Calculated properties

| formula | case | method | remark | lowest-energy charge state throughout the 4H-SiC gap [e] |
|---|---|---|---|---|
| interstitial O near the interface of SiO2 on 4H-SiC(1-100) | 1.8 Å into the 4H-SiC from interface 2, bonded to 1 C + 1 Si at charge +2, bonded to 3 Si at charge -2 | r2SCAN | one site in one model; shallow levels aren't counted; includes a wider rearrangement of the stack; the defect moves or rebonds away from this site | 0.00 |